Q: What does DFT (PBEsol) give for RhLi7 (Fm-3m, no. 225) (strained +3.38% in shear between [001] and [110])?
A: The density of states within about 0.2 eV of the Fermi energy is 0.399 states/eV per atom, the E(ε) − E(0) is 1.218 meV per atom and the shear stress is 0.705 GPa.

Task: estimate the rev-vdW-DF2 result for CuO2F (C222_1, no. 20) (-1% (001) biaxial strain).
Answer: density of states within about 0.2 eV of the Fermi energy 0.178 states/eV per atom, E(ε) − E(0) 1.144 meV per atom and average in-plane stress (tensile positive) -1.239 GPa

Q: What does HSE06 hybrid DFT give for Pd4AuAgSn4 (Pm, no. 6)?
A: The density of states within about 0.2 eV of the Fermi energy is 0.267 states/eV per atom.

Q: What does vdW-DF3-opt1 give for TaNbSe (P4mm, no. 99)?
A: The density of states within about 0.2 eV of the Fermi energy is 0.597 states/eV per atom.

Task: estimate the r2SCAN meta-GGA result for Hf2MnCo3 (R-3m) (-1.5% biaxial strain in the (0001) plane).
Answer: density of states within about 0.2 eV of the Fermi energy 0.646 states/eV per atom, near-E_F spin polarization -26.66 % and maximum local spin moment 2.795 μ_B

Q: What does r2SCAN meta-GGA give for Ti5VAlC3 (R3m, no. 160) (-0.5% [0001] uniaxial strain)?
A: The density of states within about 0.2 eV of the Fermi energy is 0.534 states/eV per atom, the near-E_F spin polarization is 48.80 % and the maximum local spin moment is 1.327 μ_B.

Q: What does DFT-LDA give for TaTiNi2 (P4/mmm, no. 123)?
A: The density of states within about 0.2 eV of the Fermi energy is 1.327 states/eV per atom and the mean Fermi speed is 3.108 10⁵ m/s.

Task: estimate the N12-SX result for Pd2Te (P6_3/mmc, no. 194).
Answer: density of states within about 0.2 eV of the Fermi energy 0.473 states/eV per atom

Task: estimate the PBEsol+D3 result for Al3P2Sb (Immm, no. 71) (in the Al3As2Sb lattice).
Answer: density of states within about 0.2 eV of the Fermi energy 0.304 states/eV per atom

Q: What does r2SCAN meta-GGA give for Tl2RuCl2Br4 (C2/m) (-2.25% biaxial strain in the (010) plane, other dimensions held)?
A: The density of states within about 0.2 eV of the Fermi energy is 0.203 states/eV per atom, the near-E_F spin polarization is -99.25 %, the maximum local spin moment is 1.483 μ_B, the E(ε) − E(0) is 4.852 meV per atom and the average in-plane stress (tensile positive) is -1.094 GPa.

Q: What does r2SCAN meta-GGA give for MnAg2 (C2/m, no. 12)?
A: The density of states within about 0.2 eV of the Fermi energy is 0.414 states/eV per atom and the maximum local spin moment is 4.241 μ_B.

Task: estimate the DFT-LDA result for TiTaFeCo (F-43m) (-3% biaxial strain in the (001) plane, other dimensions held).
Answer: density of states within about 0.2 eV of the Fermi energy 1.244 states/eV per atom, mean Fermi speed 2.937 10⁵ m/s, near-E_F spin polarization -0.35 % and maximum local spin moment 0.277 μ_B

Task: estimate the rev-vdW-DF2 result for GaBNSb (Cmm2, no. 35) (in the GaBNAs lattice).
Answer: density of states within about 0.2 eV of the Fermi energy 0.121 states/eV per atom

Q: What does r2SCAN meta-GGA give for Hf2Ti2Al3 (P6/mmm) (+3% uniaxial strain along [1-100])?
A: The density of states within about 0.2 eV of the Fermi energy is 0.440 states/eV per atom, the E(ε) − E(0) is 10.61 meV per atom and the stress along the uniaxial loading direction (positive for tension) is 6.468 GPa.

Q: What does HISS give for Y2TaNbSn2 (P-4m2)?
A: The density of states within about 0.2 eV of the Fermi energy is 0.803 states/eV per atom.

Task: estimate the optB86b-vdW result for Mg6Ni2Ag (P-3m1).
Answer: density of states within about 0.2 eV of the Fermi energy 0.458 states/eV per atom